Calculated properties

Compound & Symmetry & System & Functional & Remark & Result \\
\hline
wurtzite ZnO & P63mc & Cu on Zn's site next to Mg on Zn's site, charge +1, spin 1, about C1 symmetry, nucleus: O with 1 Cu at 1.89 Å, 1 Mg at 1.97 Å and 2 Zn at 2.03 to 2.04 Å, 1.89 Å from the atom with the most spin & hybrid DFT (HSE06) & - & ¹⁷O A_iso -11.7 MHz; ¹⁷O anisotropic hfi parameter (A∥ − a)/2 -9.85 MHz; N↑ − N↓ in the atom's Voronoi cell 0.159 electrons; local s-channel spin population (PAW-sphere projection) 0.004 electrons; PAW-sphere p spin population of the atom 0.139 electrons \\
m-HfO2 & - & Be(Hf), charge -1, spin 1/2, about C1 symmetry, nucleus: O with 3 Hf at 2.05 to 2.10 Å, 2.83 Å from the atom with the most spin & DD-PBE0 on HSE06 geometries & this charge is never the stable one & ¹⁷O A_iso -3.94 MHz; ¹⁷O anisotropic hfi parameter (A∥ − a)/2 -2.47 MHz; oxygen-17 quadrupole coupling constant (QCC) 0.87 MHz; N↑ − N↓ in the atom's Voronoi cell 0.011 electrons \\
ordered Hf0.5Zr0.5O2 & Pc & Y(Zr)-C(O) associate, polar orthorhombic phase, Hf and Zr in alternate (001) planes, charge +2, spin 1/2, on the O site with 2 Hf and 2 Zr at a mean 2.19 Å, about C1 symmetry, nucleus: O with 1 Zr at 2.09 Å, 2 Hf at 2.11 to 2.29 Å and 1 Y at 2.35 Å, 2.77 Å from the atom with the most spin & PBEsol on HSE06 geometries & - & ¹⁷O A_iso -11.6 MHz; ¹⁷O anisotropic hfi parameter (A∥ − a)/2 -5.32 MHz; oxygen-17 quadrupole coupling constant (QCC) -1.26 MHz; N↑ − N↓ in the atom's Voronoi cell 0.038 electrons \\
alpha-Al2O3 & - & Tc(Al), charge 0, spin 1, about C1 symmetry, nucleus: O with 3 Al at 1.83 to 1.98 Å and 1 Tc at 2.00 Å, 2.0 Å from the atom with the most spin & r²SCAN on HSE06 geometries & in a test radical the isotropic part was over 25% off the all-electron value & ¹⁷O A_iso -5.10 MHz; ¹⁷O anisotropic hfi parameter (A∥ − a)/2 2.92 MHz \\
rutile TiO2 & P4_2/mnm & F(O)-Al(Ti) associate, charge +1, spin 1/2, about C1 symmetry, nucleus: O with 3 Ti at 1.90 to 2.01 Å, 2.79 Å from the atom with the most spin, mean of 2 alike & hybrid DFT (HSE06) & - & ¹⁷O A_iso -4.72 MHz; ¹⁷O anisotropic hfi parameter (A∥ − a)/2 -3.76 MHz; oxygen-17 quadrupole coupling constant (QCC) 1.71 MHz; asymmetry parameter η 0.89; N↑ − N↓ in the atom's Voronoi cell 0.020 electrons; local s-channel spin population (PAW-sphere projection) 0.001 electrons \\
argutite (GeO2) & - & Co(Ge), charge 0, spin 1/2, about D2h symmetry, nucleus: O with 1 Co at 1.87 Å and 2 Ge at 1.89 Å, 1.87 Å from the atom with the most spin, mean of 2 alike & PBEsol on HSE06 geometries & - & ¹⁷O A_iso -1.99 MHz; ¹⁷O anisotropic hfi parameter (A∥ − a)/2 -10.8 MHz; oxygen-17 quadrupole coupling constant (QCC) 7.66 MHz; N↑ − N↓ in the atom's Voronoi cell 0.057 electrons \\
A-La2O3 & - & N(O)-N(O) associate, charge +2, spin 1, on the O site with 6 La at a mean 2.73 Å and the O site with 4 La at a mean 2.39 Å, about Cs symmetry, nucleus: O with 6 La at 2.61 to 2.88 Å, 4.11 Å from the atom with the most spin, mean of 2 alike & hybrid DFT (HSE06) & - & ¹⁷O A_iso -0.87 MHz; ¹⁷O anisotropic hfi parameter (A∥ − a)/2 -0.66 MHz; oxygen-17 quadrupole coupling constant (QCC) 0.60 MHz; asymmetry parameter η 0.67; N↑ − N↓ in the atom's Voronoi cell 0.009 electrons; PAW-sphere p spin population of the atom 0.005 electrons \\
monoclinic ZrO2 & P2_1/c & La(Zr)-F(O) associate, charge +1, spin 1/2, on the O site with 3 Zr at a mean 2.09 Å, about C1 symmetry, nucleus: O with 3 Zr at 2.15 to 2.25 Å and 1 La at 2.40 Å, 4.48 Å from the atom with the most spin & hybrid DFT (HSE06) & a lower, rearranged state exists & ¹⁷O A_iso -3.15 MHz; ¹⁷O anisotropic hfi parameter (A∥ − a)/2 -2.00 MHz; oxygen-17 quadrupole coupling constant (QCC) 0.93 MHz; asymmetry parameter η 0.46; N↑ − N↓ in the atom's Voronoi cell 0.011 electrons; PAW-sphere p spin population of the atom 0.010 electrons \\